First-principles data

Crystal; Space group; Case; Functional; Remark; Result
YSi; Cmcm; 0.2 at.% excess Y; r2SCAN + transition-state theory with r2SCAN vibrations; "this method missed its lab check on diffusion in compounds; a lower path may exist"; "E_a of the formula-unit net-transport diffusivity (not tracer) at 300 °C, ∥ c 2.48 eV; lg(D_∥c/(cm²/s)) for net, non-tracer transport of complete formula units, T = 100 °C -36.6; lg(D_∥c/(cm²/s)) for net, non-tracer transport of complete formula units, T = 300 °C -24.9; lg(D_∥c/(cm²/s)) for net, non-tracer transport of complete formula units, T = 400 °C -21.6; D_0,c(formula unit), net transport, not tracer 0.0009 cm²/s; c-axis activation volume for net diffusive transport of whole formula units (not tracer diffusion) 0.32 atomic volumes"
OH-covered monoclinic HfO₂(1̄11) (2.3 terminal OH nm⁻², 2.3 bridging OH nm⁻²); -; gain peak (mostly the symmetric C-H stretch of CH2 bonded to C and Zn) in the infrared difference spectrum (after less before, reacting groups only, field normal to the surface, 20 cm-1 line width) of the step O-H* + ZnEt2 → O-ZnEt* + C2H6, supercell cross-section 1.3 nm²; r2SCAN+rVV10; "such values missed their lab check in r2SCAN+rVV10; the product may have lower forms"; harmonic frequency 3011 cm⁻¹